AgCu₅F₁₂ [P1̄, no. 2] by r2SCAN+U → ⟨V_Bader⟩(Ag) 15.1 Å3, ⟨V_Bader⟩(Cu) 9.3 Å3, ⟨V_Bader⟩(F) 12.8 Å3
Y2Ir5B2 [R-3m] by r2SCAN → imaginary part of the interband dielectric function at 3 eV 17, imaginary part of the interband dielectric function at 5 eV 7.5
Fr₂NiF₄ [I4/mmm, no. 139] by HSE06 → calculated electronic band gap 6.0 eV
YCo(CN)₆ [P6₃/mmc, no. 194] by r2SCAN → n-type DOS effective mass 1.6 m₀, effective DOS Nc (T = 300 K) 5e+19 per cm³, energy of the next conduction band above the lowest one 0.06 eV, hole effective mass 4.6 m₀, valence-band density-of-states effective mass 9.4 m₀, NV (300 K) 7.2e+20 per cm³